DFT results

We ran rev-vdW-DF2 on H2O2 adsorbed on the Cu(111) surface and found that its shortest adsorbate-to-substrate O–Cu bond distance is 2.23 angstrom, its longest intra-adsorbate O-H bond length is 0.99 angstrom and its O–O bond length in the adsorbate is 1.48 angstrom.